First-principles data

monoclinic C₁₀H₁₄CuO₄ [P2₁/c, monoclinic] / r2SCAN+rVV10 / atomic volume 8.6 Å³/atom
C11H9BrO4 [P21] / r2SCAN+rVV10 shifted to the HSE06 gap / n∞ 1.91 / optical dielectric constant 3.66 / refractive index at 589 nm 2.07 / birefringence in the long-wavelength limit 0.614 / Δn(589 nm) 0.899 / E_onset (direct absorption, α = 1/μm) 2.94 eV
LaAg4In2 [I4/mmm] / r2SCAN / heat of formation -0.26 eV atom⁻¹
orthorhombic TaNbV₂Ni₂ [Amm2, orthorhombic] / r2SCAN / tantalum electric field gradient (Vzz) -8.48 ×10²¹ V/m² / (Vxx − Vyy)/Vzz at the Ta site 0.38 / magnitude of the Ta quadrupole coupling constant 650 MHz / highest Ta NQR frequency 137 MHz / niobium electric field gradient (Vzz) -0.80 ×10²¹ V/m² / (Vxx − Vyy)/Vzz at the Nb site 0.76
trigonal CsFe(SO₄)₂ [P-3m1, trigonal] / r2SCAN+U / CBM effective mass 3.70 m_0
tetragonal La₄PdAu [P4/mcc, tetragonal] / r2SCAN / calculated band gap in the presence of spin-orbit coupling 0.00 eV
orthorhombic Y₂Te₅ [Cmcm, orthorhombic] / HSE06 / calculated band gap in the presence of spin-orbit coupling 0.00 eV
rhombohedral Sr₃Ni₃Ga₄ [R3m, rhombohedral] / r2SCAN / magnitude of the Ni quadrupole coupling constant 6.06 MHz / highest Ni NQR frequency 3.37 MHz